formula; space group; method; result
Cd2Ge2Sr; #139; r2SCAN; resistivity times mean free path along worst axis 26.7 ×10⁻¹⁶ Ω m²
F4ORaV; #43; r2SCAN+U; "other spins edge below the valence band top 2.60 eV; other spins edge above the conduction band bottom 0.76 eV"
AgAu2Ca2Zn; #72; r2SCAN; "electrons per atom (filled shells, Ag 4d) 9.9; band centre from the Fermi level (filled shells, Ag 4d) -4.96 eV; electrons per atom (filled shells, Au 5d) 9.8; band centre from the Fermi level (filled shells, Au 5d) -4.84 eV; electrons per atom (filled shells, Zn 3d) 10; band centre from the Fermi level (filled shells, Zn 3d) -7.62 eV"
Pd2Rh3Ta3; #47; r2SCAN; states at the Fermi level 0.73 per eV per atom
AlRu3Zr2; #123; r2SCAN; "interband ε2 (3 eV) 20; interband ε2 (5 eV) 13"
Br3HSr; #33; r2SCAN+rVV10; "field gradient Vzz (Sr) 1.94 ×10²¹ V/m²; field gradient's asymmetry (Sr) 0.89; quadrupole coupling size (Sr) 14.3 MHz; highest NQR line (Sr) 2.23 MHz; field gradient Vzz (H) 1.12 ×10²¹ V/m²; field gradient's asymmetry (H) 0.00"
TaON; I41md; r2SCAN; "shear modulus 73.4 GPa; Young's modulus 198 GPa; Poisson ratio 0.35; density 8.93 g/cm³; hydrostatic bulk modulus 209 GPa; universal anisotropy index 1.5"
MoS6V3; #182; r2SCAN; "largest spin moment within a sphere 0.69 μB; best other order less best altermagnet -17 meV per magnetic atom"
Al4Ni15Si; #123; r2SCAN; "electrons per atom (filled shells, Ni 3d) 8.9; band centre from the Fermi level (filled shells, Ni 3d) -2.10 eV; electrons per atom (filled shells, Al 3p) 2.4; band centre from the Fermi level (filled shells, Al 3p) -4.38 eV; electrons per atom (filled shells, Si 3p) 3.0; band centre from the Fermi level (filled shells, Si 3p) -5.12 eV"
Sc6SiBi2; P-62m; r2SCAN; calculated band gap with spin-orbit coupling 0.00 eV
InSn2Y5; #140; r2SCAN; "unscreened plasma energy of free electrons 1.64 eV; least unscreened plasma energy over polarisations 1.53 eV; lowest plasmon 13.15 eV; plasmonic quality −ε1/ε2 at 633 nm 0.03; sunlight absorbed by an opaque piece 50 %; daylight through a 10 nm film 37 %"
In3Rh9Si2Y3; #189; r2SCAN; "field gradient Vzz (Y) 4.17 ×10²¹ V/m²; field gradient's asymmetry (Y) 0.11; field gradient Vzz (In) 1.71 ×10²¹ V/m²; field gradient's asymmetry (In) 0.89; quadrupole coupling size (In) 31.9 MHz; highest NQR line (In) 4.96 MHz"